First-principles data

a vertical YOI/ZrSeS heterostructure of monolayers was studied in r2SCAN+rVV10 with HSE06 band edges, where its electron barrier from the lower sheet into the upper equals 2.47 eV.

monolayer BiOCl on PdTe2 was studied in r2SCAN+rVV10 with HSE06 band edges (remark: this method failed a lab check: a barrier's change between two contacts, against spectra), where its hole barrier equals 3.42 eV.

Within r2SCAN with hybrid band edges, Al0.6Ta0.4O1.9 on top of GaN (remark: a learned potential made the glass) is found to have a hole barrier of 1.27 eV.

Within r2SCAN+rVV10, P63/mmc Zn(0001) on F-43m CdTe(110) is found to have a shortest distance across of 2.76 Å and an interface dipole of -0.166 eV.

P21/m TiS3(001) on P42/mnm Bi2MgO6(110) was studied in r2SCAN+rVV10 with HSE06 band edges, where its valence offset (film less substrate) equals 0.968 eV and its conduction offset (film less substrate) equals 0.985 eV.

Within r2SCAN+rVV10, a vertical PdSe2/WSeTe heterostructure of monolayers is found to have a binding energy of 16.4 meV/Å², a spacing of 3.51 Å and an interface dipole of 0.176 eV.

Within r2SCAN+rVV10, a graphite contact to 1L-GaSe is found to have a unrelaxed work of separation of 0.280 J/m², a spacing of 3.48 Å, a work function of the contact of 4.32 eV and a change of vacuum level on adding the sheet of 0.224 eV.

Fm-3m ScSe(100)/P63/mmc Ti2AlN(0001) was studied in r2SCAN+rVV10, where its work of separation equals 2.41 J/m², its shortest distance across equals 2.52 Å and its contact potential equals -1.76 eV.

Within r2SCAN+rVV10, P213 FeSi(100) on I-4 BPO4(100) is found to have a work of separation of 0.398 J/m², a shortest distance across of 2.16 Å and an interface dipole of 0.904 eV.

P-6m2 WN(10-10)/Cc Cu2SiS3(010) was studied in r2SCAN+rVV10, where its shortest distance across equals 1.80 Å and its interface dipole equals -0.171 eV.

I41/amd Sn(100)/Pnma PtGe(001), lattice match 2 was studied in r2SCAN+rVV10, where its work of separation equals 1.47 J/m², its shortest distance across equals 2.71 Å and its contact potential equals -0.730 eV.

Within r2SCAN+rVV10, R-3c Al2O3(01-12)/R-3 MgPdF6(01-12) is found to have a work of separation of 1.06 J/m², a shortest distance across of 1.79 Å and an interface dipole of -1.47 eV.